Simulation summary

crystal & symmetry & case & theory & density of states within about 0.4 eV of the Fermi energy [states/eV per atom] & spin polarisation of the electronic states near the Fermi level [%] & net magnetic moment of the simulation cell (spin only) [Bohr magnetons] & largest local magnetic moment (spin contribution) [Bohr magnetons] \\
\hline
intermetallic Co$_3$Ni & P6$_3$/mmc, No. 194 & W substitutional on Ni, 1-in-6 replacement & PBEsol & 0.978 & -46.59 & 29.45 & 1.684 \\